Computed values

AM05 gives chalcopyrite ZnGeP2 in I-42d a hole mass (harmonic mean over directions) of 0.192 m_e. When ZnGeP2 (I-42d) is measured, the hole mass is 0.5 m_e (chalcopyrite).